Calculated properties

Formula & Space group & System & Functional & Remark & Result \\
\hline
TaN/o-Hf₀.₅Zr₀.₅O₂/TaN stack in short circuit ((001)-oriented Pca2_1 film, Ta-terminated (111) electrodes) & - & 8 cation planes thick, ordered alloy, rock-salt TaN strained to fit the film, abrupt single-domain model, polarization counted from cubic fluorite, with 1 O removed for each outermost cation at its top interface & r2SCAN+rVV10 & not checked against measurements; an electrode reconstructed; such voltages were far off in lab checks, mostly with the wrong sign & built-in voltage V_bi (top minus bottom electron barrier, D = 0) -0.39 V \\
cubic gallium(III) arsenide & F4̄3m & hydrogen interstitial at the As-core Lomer edge dislocation, Burgers vector 1/2⟨110⟩, line along ⟨110⟩, glide plane (001), core structure: 5/7 ring, one defect per 16.0 Å of line & DFT (r2SCAN) & this method missed its lab check in Si; may be much too strong, as the cell's other dislocations add to the shear; includes the potential of a charged line, which depends on the cell; the crystal between the cell's cores is strongly sheared & dislocation binding energy for a Fermi level 0.24 eV above the valence band maximum, positive if attractive 0.51 eV; dislocation binding energy for a Fermi level 0.37 eV above the valence band maximum, positive if attractive 0.77 eV \\
[Ni(NH₂OH)(H₂O)₅]²⁺(aq) ⇌ [Ni(NH₂OH)(OH)(H₂O)₄]⁺(aq) + H⁺(aq) & - & ligand, in any protonation state: hydroxylamine & PBE0-D3(BJ)/SMD//B3LYP-D4 with 12 explicit outer waters & the same calculation in ωB97M-V/SMD missed its lab check; the method's mean absolute error on like measurements is 2.2 log units & −log K_a at 25 °C 4.2 \\
surface reaction Al(C₂H₅)₃I_ads → Al(C₂H₅)₂I_ads + C₂H₅_ads at the Al/Sc-terminated (111) surface of Al₃Sc & - & - & harmonic transition-state theory on optB88-vdW//rev-vdW-DF2 & the same calculation in rev-vdW-DF2 missed its lab check on barriers; an adsorbate has partly split; the barrier may be far too high, as the top wasn't joined to the reactant; no saddle, as the path falls straight to the products & log10 k_b (s⁻¹ per site, unit coverages) at 300 °C 2.6 \\
amorphous GaZnO_x (Ga/Zn = 5/1) & - & O atom (bonded to 3 Ga at 1.82 to 2.01 Å), melt-quench model no. 7, without defects & HSE06 on r2SCAN geometries & such values missed their lab check; a learned potential made the glass & ¹⁷O C_Q 5.25 MHz \\
gallium(III) nitride & - & interstitial Rh, charge 0, spin 1/2, about C1 symmetry, nucleus: Ga with 4 N at 1.91 to 1.95 Å, 4.16 Å from the atom with the most spin & hybrid DFT (HSE06) & the isotropic part lacks core polarization & gallium-69 hyperfine parameter along the principal axis of weakest coupling 60.9 MHz; middle principal value of A(⁶⁹Ga) by magnitude 60.9 MHz; largest-magnitude principal value of the ⁶⁹Ga hyperfine tensor 75.9 MHz \\
cubic boron nitride & F4̄3m & C at the N position paired with Si at the B position, charge 0, atom: Si with 1 C at 1.69 Å and 3 N at 1.70 Å, part of the defect & r2SCAN ΔSCF & such values missed their lab check; the frozen core may make Si's shifts 10 to 20% too large & Si 2p core-level shift with respect to Si_B in the +1 charge state -1.84 eV; initial-state Si 2p binding-energy shift with respect to the Si_B defect with charge +1 -1.74 eV; Si 2p XPS shift due to final-state effects (referenced to silicon substituting for boron in the +1 charge state) -0.10 eV \\
Ge(100)-p(2×2) (clean, buckled dimers) & - & band of the skeletal bend at N bonded to two C and Ge (mixed with the Ge-N stretch of N bonded to two C and Ge; skeletal bend at Ge bonded to three Ge and N; one mode per cell) at the reacting site after the step Hf(NMe2)4 → Hf(NMe2)3* + NMe2*, cell area 1.3 nm² & DFT (PBEsol) & not checked against measurements; another conformer than in r2SCAN+rVV10; the product may have lower forms & out-of-plane IR intensity per cell 1.1 km/mol \\
antiferrodistortive STO & - & Ru at the Ti position, net magnetization 2 μB (q = +2), 3 μB (q = +1) & hybrid DFT (HSE06) & depends on the cell's size; may include a distortion of the host itself; such values missed their lab check & luminescence band width at 0 K for capture of an electron by the defect with charge +2 0.53 eV \\
clean AlN(101̄0) surface & - & C atom (in C9H17HfN2; bonded to 3 H and N; 2.5 Å above the adsorbate-free surface's top heavy atom; one of 2 alike) of reacted HfCp(NMe2)3 (split into C9H17HfN2 (on Al and N) and C2H6N (on Al)), adsorbed at a surface density of 0.59 × 10¹⁴ per cm² & r2SCAN+rVV10 & other products may be lower & length of the shortest carbon–hydrogen bond 1.08 Å; length of the longest carbon–hydrogen bond 1.10 Å; d(C–N) 1.48 Å \\
trigonal Pd₂Al₃ & P3̄m1 & freestanding 1.9-nm-thick (101̄0)-oriented thin film, 16 atomic planes, both outermost planes Al, [12̄10] transport at 300 K & PBEsol + non-self-consistent spin-orbit coupling on rescaled r2SCAN geometries & not checked against measurements & ballistic electrical conductance per unit width with a rigid -0.2 eV shift of the Fermi level 11.8 G₀/nm; ballistic electrical conductance per unit width with a rigid -0.1 eV shift of the Fermi level 11.7 G₀/nm; ballistic electrical conductance per unit width with a rigid +0.1 eV shift of the Fermi level 11.2 G₀/nm; ballistic electrical conductance per unit width with a rigid +0.2 eV shift of the Fermi level 13.2 G₀/nm \\
prereactive complex in the gas-phase abstraction reaction of RhH(PF₃)₄ with CH₃ forming Rh(PF₃)₄ and CH₄ & - & in the doublet electronic state & PW6B95-D3(BJ)//ωB97X-D3(BJ) & not checked against measurements & relative enthalpy ΔH at 298 K (isolated reactants taken as zero) -13.0 kJ/mol \\